Calculated properties

gaseous Ir(iPr-amd)(CO)2, name: dicarbonyl(N,N'-diisopropylacetamidinato)iridium; ωB97M-V without VV10//ωB97X-D3(BJ); molecular dipole moment: 4.81 D
gaseous MoCpCl(CO)2; ωB97X-D3(BJ); molecular dipole moment: 5.04 D
gaseous Hf(OSiF(OSiH3)2)Cp2Cl; ωB97X-D3(BJ); molecular dipole moment: 4.63 D
free pair of neutral nitrogen and xenon atoms, lowest-lying state found, taken as positive with the positive pole at Xe; scalar-relativistic r2SCAN; μ at 0.2 Å separation: 3.82 D; μ at 0.25 Å separation: 3.48 D; μ at 0.3 Å separation: 2.82 D; μ at 0.35 Å separation: 1.82 D; μ at 0.4 Å separation: 1.60 D; μ at 0.45 Å separation: 2.32 D
gaseous AlH3(NCMe), name: (acetonitrile)trihydridoaluminium; ωB97M-V without VV10//ωB97X-D3(BJ); molecular dipole moment: 8.46 D
free pair of neutral argon and selenium atoms, lowest-lying state found, taken as positive with the positive pole at Se; scalar-relativistic r2SCAN; μ at 1.1 Å separation: -2.78 D; μ at 1.2 Å separation: -2.93 D; μ at 1.3 Å separation: -3.06 D; μ at 1.4 Å separation: -3.16 D; μ at 1.5 Å separation: -3.22 D; μ at 1.6 Å separation: -3.24 D
free pair of neutral cadmium and iridium atoms, lowest-lying state found, taken as positive with the positive pole at Ir; scalar-relativistic r2SCAN; μ at 0.9 Å separation: 1.95 D; μ at 1 Å separation: 1.55 D; μ at 1.1 Å separation: 2.38 D; μ at 1.2 Å separation: 2.11 D; μ at 1.3 Å separation: 1.68 D; μ at 1.4 Å separation: 1.05 D
gaseous ZrOF, name: fluorooxozirconium; ωB97M-V without VV10//ωB97X-D3(BJ); molecular dipole moment: 4.57 D
gaseous AlH3; PBE0-D3(BJ); dipole moment μ: 0.00 D; ε_HOMO: -8.57 eV; calculated energy difference between the LUMO and the HOMO: 6.80 eV; zero-point vibrational energy: 48.1 kJ mol⁻¹; S⦵(298 K): 208 J/(mol K); harmonic vibrational frequency of the most intense IR band: 1927 cm-1
free pair of neutral xenon and cesium atoms, lowest-lying state found, taken as positive with the positive pole at Cs; scalar-relativistic r2SCAN; μ at 0.8 Å separation: 0.21 D; μ at 0.9 Å separation: 0.30 D; μ at 1 Å separation: 0.40 D; μ at 1.1 Å separation: 0.47 D; μ at 1.2 Å separation: 0.67 D; μ at 1.3 Å separation: 0.01 D
free pair of neutral helium and tin atoms, lowest-lying state found, taken as positive with the positive pole at Sn; scalar-relativistic r2SCAN; μ at 0.35 Å separation: -0.50 D; μ at 0.4 Å separation: -0.55 D; μ at 0.45 Å separation: -0.66 D; μ at 0.5 Å separation: -0.85 D; μ at 0.6 Å separation: -1.48 D; μ at 0.7 Å separation: -2.18 D
gaseous Ta(CF3)Cl4, name: tetrachloro(trifluoromethyl)tantalum; ωB97M-V without VV10//ωB97X-D3(BJ); molecular dipole moment: 2.00 D
gaseous Al(iPr), name: isopropylaluminium; ωB97M-V without VV10//ωB97X-D3(BJ); molecular dipole moment: 0.61 D
gaseous IrH(OH)Cl(CO)3; ωB97X-D3(BJ); molecular dipole moment: 3.88 D
free pair of neutral chlorine and krypton atoms, lowest-lying state found, taken as positive with the positive pole at Kr; scalar-relativistic r2SCAN; μ at 1.8 Å separation: 1.27 D; μ at 2 Å separation: 1.91 D; μ at 2.2 Å separation: 2.07 D; μ at 2.4 Å separation: 1.95 D; μ at 2.6 Å separation: 1.67 D; μ at 2.8 Å separation: 1.35 D
gaseous InBr3, name: indium tribromide; ωB97M-V without VV10//ωB97X-D3(BJ); molecular dipole moment: 0.01 D
free pair of neutral cobalt and iridium atoms, lowest-lying state found, taken as positive with the positive pole at Ir; scalar-relativistic r2SCAN; μ at 0.35 Å separation: -2.85 D; μ at 0.4 Å separation: 0.23 D; μ at 0.45 Å separation: 1.41 D; μ at 0.5 Å separation: 3.19 D; μ at 0.6 Å separation: 0.60 D; μ at 0.7 Å separation: 0.05 D
gaseous Rh(MeCp)(C4H6), C4H6: butadiene; PBE0-D3(BJ); dipole moment μ: 0.97 D; ε_HOMO: -5.57 eV; calculated energy difference between the LUMO and the HOMO: 5.34 eV; zero-point vibrational energy: 527.0 kJ mol⁻¹; S⦵(298 K): 424 J/(mol K); harmonic vibrational frequency of the most intense IR band: 820 cm-1
free pair of neutral molybdenum and tellurium atoms, lowest-lying state found, taken as positive with the positive pole at Te; scalar-relativistic r2SCAN; μ at 0.8 Å separation: 2.19 D; μ at 0.9 Å separation: 2.61 D; μ at 1 Å separation: 1.48 D; μ at 1.1 Å separation: 1.28 D; μ at 1.2 Å separation: 1.63 D; μ at 1.3 Å separation: 1.04 D
gaseous SiHCl2N(CH3)2; ωB97X-D3(BJ); molecular dipole moment: 2.58 D
gaseous WCl2Br3, name: tribromodichlorotungsten; ωB97M-V without VV10//ωB97X-D3(BJ); molecular dipole moment: 0.64 D
gaseous BH; PBE0-D3(BJ); dipole moment μ: 1.41 D; ε_HOMO: -6.81 eV; calculated energy difference between the LUMO and the HOMO: 4.51 eV; zero-point vibrational energy: 14.1 kJ mol⁻¹; S⦵(298 K): 172 J/(mol K); harmonic vibrational frequency of the most intense IR band: 2352 cm-1
gaseous [B(NH2)3]2; PBE0-D3(BJ); dipole moment μ: 1.63 D; ε_HOMO: -6.12 eV; calculated energy difference between the LUMO and the HOMO: 5.71 eV; zero-point vibrational energy: 445.0 kJ mol⁻¹; S⦵(298 K): 484 J/(mol K); harmonic vibrational frequency of the most intense IR band: 1417 cm-1
gaseous AlHF2, name: difluorohydridoaluminium; ωB97M-V without VV10//ωB97X-D3(BJ); molecular dipole moment: 1.42 D